{"compound": "rhombohedral Na3InCl6", "space_group": "R-3", "system": "selenium-for-chlorine substitution, on 1 of 18 sublattice sites", "method": "rMS-RPBEl", "net spin magnetic moment per cell [μB]": 1, "largest local magnetic moment (spin contribution) [μB]": 0.536}
{"compound": "triclinic Cu2CdGeSSe3", "space_group": "P1", "system": "sodium-for-cadmium substitution, on 1 of 5 sublattice sites", "method": "LDA", "calculated E_gap (HOMO-LUMO) [eV]": 0.000}
{"compound": "hexagonal ScZrSi", "space_group": "P-62m", "method": "OFR2", "near-Fermi-level density of states (DOS, window half-width ≈ 0.4 eV) [states/eV per atom]": 1.046}
{"compound": "NiCu", "space_group": "Pnma", "system": "(100) surface, 3.5 Å film", "method": "r2SCAN", "magnetic moment per atom [μB per atom]": 0.38}